First-principles data

At the DFT (r2SCAN) level, Y5AgS4 (No. 12) (remark: metallic, and in good metals electrons carry most of the heat) shows a bulk/shear modulus ratio of 1.89, a v_l of 5.35 km s⁻¹, a shear-wave speed c_s of 2.98 km s⁻¹, a Debye-averaged speed of sound of 3.32 km s⁻¹, a θ_D of 352 K and a theoretical minimum κ_L of 0.80 W m⁻¹ K⁻¹.
At the DFT (r2SCAN) level, AgO (I41/a) shows a bulk/shear modulus ratio of 3.63, a v_l of 3.84 km s⁻¹, a shear-wave speed c_s of 1.72 km s⁻¹, a Debye-averaged speed of sound of 1.95 km s⁻¹, a θ_D of 244 K and a theoretical minimum κ_L of 0.72 W m⁻¹ K⁻¹.
According to DFT (r2SCAN), Mg2ZrZn3 (P4/mmm) (remark: metallic, and in good metals electrons carry most of the heat) has a bulk/shear modulus ratio of 1.61, a v_l of 4.99 km s⁻¹, a shear-wave speed c_s of 2.91 km s⁻¹, a Debye-averaged speed of sound of 3.23 km s⁻¹, a θ_D of 370 K and a theoretical minimum κ_L of 0.89 W m⁻¹ K⁻¹.
At the r2SCAN+rVV10 level, Nb2NiSe4S2 (No. 12) (remark: metallic, and in good metals electrons carry most of the heat) shows a bulk/shear modulus ratio of 2.08, a v_l of 3.54 km s⁻¹, a shear-wave speed c_s of 1.92 km s⁻¹, a Debye-averaged speed of sound of 2.14 km s⁻¹, a θ_D of 231 K and a theoretical minimum κ_L of 0.54 W m⁻¹ K⁻¹.
According to DFT (r2SCAN), LaScSn6 (No. 123) (remark: metallic, and in good metals electrons carry most of the heat) has a bulk/shear modulus ratio of 3.43, a v_l of 3.45 km s⁻¹, a shear-wave speed c_s of 1.58 km s⁻¹, a Debye-averaged speed of sound of 1.78 km s⁻¹, a θ_D of 179 K and a theoretical minimum κ_L of 0.42 W m⁻¹ K⁻¹.
According to r2SCAN+U, FeSeO4 (ferrous selenate) (No. 31) has a bulk/shear modulus ratio of 2.09, a v_l of 5.30 km s⁻¹, a shear-wave speed c_s of 2.86 km s⁻¹, a Debye-averaged speed of sound of 3.20 km s⁻¹, a θ_D of 413 K and a theoretical minimum κ_L of 1.2 W m⁻¹ K⁻¹.
According to DFT (r2SCAN), Ti4ZnSnC2 (No. 187) (remark: metallic, and in good metals electrons carry most of the heat) has a bulk/shear modulus ratio of 1.47, a v_l of 6.77 km s⁻¹, a shear-wave speed c_s of 4.05 km s⁻¹, a Debye-averaged speed of sound of 4.48 km s⁻¹, a θ_D of 550 K and a theoretical minimum κ_L of 1.4 W m⁻¹ K⁻¹.
At the DFT (r2SCAN) level, YbAl2Si2 (P-3m1) (remark: metallic, and in good metals electrons carry most of the heat) shows a bulk/shear modulus ratio of 1.49, a v_l of 5.34 km s⁻¹, a shear-wave speed c_s of 3.18 km s⁻¹, a Debye-averaged speed of sound of 3.52 km s⁻¹, a θ_D of 385 K and a theoretical minimum κ_L of 0.88 W m⁻¹ K⁻¹.
At the DFT (r2SCAN) level, VNi6Al (No. 123) (remark: metallic, and in good metals electrons carry most of the heat) shows a bulk/shear modulus ratio of 1.91, a v_l of 6.78 km s⁻¹, a shear-wave speed c_s of 3.76 km s⁻¹, a Debye-averaged speed of sound of 4.19 km s⁻¹, a θ_D of 563 K and a theoretical minimum κ_L of 1.6 W m⁻¹ K⁻¹.
At the DFT (r2SCAN) level, MnCoB (Pmma) (remark: metallic, and in good metals electrons carry most of the heat) shows a bulk/shear modulus ratio of 1.49, a v_l of 7.75 km s⁻¹, a shear-wave speed c_s of 4.61 km s⁻¹, a Debye-averaged speed of sound of 5.10 km s⁻¹, a θ_D of 723 K and a theoretical minimum κ_L of 2.1 W m⁻¹ K⁻¹.
At the DFT (r2SCAN) level, RbNaZn2P2 (P-3m1) shows a bulk/shear modulus ratio of 1.41, a v_l of 4.77 km s⁻¹, a shear-wave speed c_s of 2.88 km s⁻¹, a Debye-averaged speed of sound of 3.18 km s⁻¹, a θ_D of 334 K and a theoretical minimum κ_L of 0.73 W m⁻¹ K⁻¹.
According to DFT (r2SCAN), BaCuO2 (barium cuprate) (No. 152) has a bulk/shear modulus ratio of 3.29, a v_l of 4.58 km s⁻¹, a shear-wave speed c_s of 2.13 km s⁻¹, a Debye-averaged speed of sound of 2.40 km s⁻¹, a θ_D of 281 K and a theoretical minimum κ_L of 0.76 W m⁻¹ K⁻¹.
According to r2SCAN+rVV10, Ba3YScS6 (No. 167) has a bulk/shear modulus ratio of 1.64, a v_l of 4.89 km s⁻¹, a shear-wave speed c_s of 2.84 km s⁻¹, a Debye-averaged speed of sound of 3.15 km s⁻¹, a θ_D of 315 K and a theoretical minimum κ_L of 0.66 W m⁻¹ K⁻¹.
According to r2SCAN+U, ZnCrP2O7 (No. 2) has a bulk/shear modulus ratio of 2.35, a v_l of 6.94 km s⁻¹, a shear-wave speed c_s of 3.61 km s⁻¹, a Debye-averaged speed of sound of 4.04 km s⁻¹, a θ_D of 539 K and a theoretical minimum κ_L of 1.6 W m⁻¹ K⁻¹.
At the r2SCAN+rVV10 level, Pb2HgCrO6 (P-1) shows a bulk/shear modulus ratio of 2.68, a v_l of 2.57 km s⁻¹, a shear-wave speed c_s of 1.28 km s⁻¹, a Debye-averaged speed of sound of 1.44 km s⁻¹, a θ_D of 169 K and a theoretical minimum κ_L of 0.44 W m⁻¹ K⁻¹.
At the DFT (r2SCAN) level, Y10Si3Se7 (No. 12) (remark: metallic, and in good metals electrons carry most of the heat) shows a bulk/shear modulus ratio of 1.51, a v_l of 5.29 km s⁻¹, a shear-wave speed c_s of 3.13 km s⁻¹, a Debye-averaged speed of sound of 3.47 km s⁻¹, a θ_D of 356 K and a theoretical minimum κ_L of 0.76 W m⁻¹ K⁻¹.
According to DFT (r2SCAN), Y2CrZnAs2O2 (No. 115) (remark: metallic, and in good metals electrons carry most of the heat) has a bulk/shear modulus ratio of 2.07, a v_l of 4.94 km s⁻¹, a shear-wave speed c_s of 2.68 km s⁻¹, a Debye-averaged speed of sound of 2.99 km s⁻¹, a θ_D of 344 K and a theoretical minimum κ_L of 0.86 W m⁻¹ K⁻¹.
At the r2SCAN+U level, Mn2ZrNbO8 (Cmmm) (remark: metallic, and in good metals electrons carry most of the heat) shows a bulk/shear modulus ratio of 2.05, a v_l of 7.86 km s⁻¹, a shear-wave speed c_s of 4.27 km s⁻¹, a Debye-averaged speed of sound of 4.77 km s⁻¹, a θ_D of 636 K and a theoretical minimum κ_L of 1.8 W m⁻¹ K⁻¹.
According to DFT (r2SCAN), In2Ti2O7 (C2/m) has a bulk/shear modulus ratio of 3.11, a v_l of 6.49 km s⁻¹, a shear-wave speed c_s of 3.08 km s⁻¹, a Debye-averaged speed of sound of 3.47 km s⁻¹, a θ_D of 432 K and a theoretical minimum κ_L of 1.2 W m⁻¹ K⁻¹.
At the DFT (r2SCAN) level, Ca2Mg3Ir2Ga (No. 8) (remark: metallic, and in good metals electrons carry most of the heat) shows a bulk/shear modulus ratio of 1.99, a v_l of 3.97 km s⁻¹, a shear-wave speed c_s of 2.18 km s⁻¹, a Debye-averaged speed of sound of 2.43 km s⁻¹, a θ_D of 261 K and a theoretical minimum κ_L of 0.60 W m⁻¹ K⁻¹.
According to r2SCAN+rVV10, CrZr3Se8 (R-3m) (remark: metallic, and in good metals electrons carry most of the heat) has a bulk/shear modulus ratio of 2.71, a v_l of 3.10 km s⁻¹, a shear-wave speed c_s of 1.54 km s⁻¹, a Debye-averaged speed of sound of 1.73 km s⁻¹, a θ_D of 176 K and a theoretical minimum κ_L of 0.40 W m⁻¹ K⁻¹.
At the DFT (r2SCAN) level, Ba3Pd2Sn4 (No. 12) (remark: metallic, and in good metals electrons carry most of the heat) shows a bulk/shear modulus ratio of 2.13, a v_l of 3.31 km s⁻¹, a shear-wave speed c_s of 1.78 km s⁻¹, a Debye-averaged speed of sound of 1.99 km s⁻¹, a θ_D of 186 K and a theoretical minimum κ_L of 0.38 W m⁻¹ K⁻¹.
At the r2SCAN+U+rVV10 level, Cr3O8 (No. 12) shows a bulk/shear modulus ratio of 1.51, a v_l of 4.50 km s⁻¹, a shear-wave speed c_s of 2.67 km s⁻¹, a Debye-averaged speed of sound of 2.96 km s⁻¹, a θ_D of 380 K and a theoretical minimum κ_L of 1.0 W m⁻¹ K⁻¹.
At the DFT (r2SCAN) level, HoRhGe (No. 62) (remark: metallic, and in good metals electrons carry most of the heat) shows a bulk/shear modulus ratio of 2.17, a v_l of 4.56 km s⁻¹, a shear-wave speed c_s of 2.44 km s⁻¹, a Debye-averaged speed of sound of 2.72 km s⁻¹, a θ_D of 307 K and a theoretical minimum κ_L of 0.75 W m⁻¹ K⁻¹.
At the DFT (r2SCAN) level, rock-salt ytterbium(II) oxide shows a bulk/shear modulus ratio of 1.38, a v_l of 4.74 km s⁻¹, a shear-wave speed c_s of 2.87 km s⁻¹, a Debye-averaged speed of sound of 3.18 km s⁻¹, a θ_D of 396 K and a theoretical minimum κ_L of 1.0 W m⁻¹ K⁻¹.
According to DFT (r2SCAN), CaLaIn2 (No. 225) (remark: metallic, and in good metals electrons carry most of the heat) has a bulk/shear modulus ratio of 2.01, a v_l of 3.63 km s⁻¹, a shear-wave speed c_s of 1.99 km s⁻¹, a Debye-averaged speed of sound of 2.22 km s⁻¹, a θ_D of 213 K and a theoretical minimum κ_L of 0.44 W m⁻¹ K⁻¹.
At the DFT (r2SCAN) level, La4NiAu (No. 11) (remark: metallic, and in good metals electrons carry most of the heat) shows a bulk/shear modulus ratio of 2.32, a v_l of 2.77 km s⁻¹, a shear-wave speed c_s of 1.45 km s⁻¹, a Debye-averaged speed of sound of 1.62 km s⁻¹, a θ_D of 155 K and a theoretical minimum κ_L of 0.33 W m⁻¹ K⁻¹.
At the DFT (r2SCAN) level, Zr3Mo (No. 44) (remark: metallic, and in good metals electrons carry most of the heat) shows a bulk/shear modulus ratio of 2.51, a v_l of 4.86 km s⁻¹, a shear-wave speed c_s of 2.48 km s⁻¹, a Debye-averaged speed of sound of 2.78 km s⁻¹, a θ_D of 300 K and a theoretical minimum κ_L of 0.72 W m⁻¹ K⁻¹.
According to DFT (r2SCAN), CaLa4Y2 (No. 166) (remark: metallic, and in good metals electrons carry most of the heat) has a bulk/shear modulus ratio of 1.42, a v_l of 3.17 km s⁻¹, a shear-wave speed c_s of 1.91 km s⁻¹, a Debye-averaged speed of sound of 2.12 km s⁻¹, a θ_D of 188 K and a theoretical minimum κ_L of 0.35 W m⁻¹ K⁻¹.
At the DFT (r2SCAN) level, W2MoNiB3 (No. 63) (remark: metallic, and in good metals electrons carry most of the heat) shows a bulk/shear modulus ratio of 1.60, a v_l of 6.98 km s⁻¹, a shear-wave speed c_s of 4.07 km s⁻¹, a Debye-averaged speed of sound of 4.52 km s⁻¹, a θ_D of 619 K and a theoretical minimum κ_L of 1.8 W m⁻¹ K⁻¹.
At the DFT (r2SCAN) level, ScFe3C (No. 221) (remark: metallic, and in good metals electrons carry most of the heat) shows a bulk/shear modulus ratio of 1.69, a v_l of 5.64 km s⁻¹, a shear-wave speed c_s of 3.24 km s⁻¹, a Debye-averaged speed of sound of 3.60 km s⁻¹, a θ_D of 469 K and a theoretical minimum κ_L of 1.3 W m⁻¹ K⁻¹.
At the r2SCAN+U level, KLi3Fe(C2O4)3 (C2/c) shows a bulk/shear modulus ratio of 4.36, a v_l of 4.71 km s⁻¹, a shear-wave speed c_s of 1.97 km s⁻¹, a Debye-averaged speed of sound of 2.23 km s⁻¹, a θ_D of 288 K and a theoretical minimum κ_L of 0.91 W m⁻¹ K⁻¹.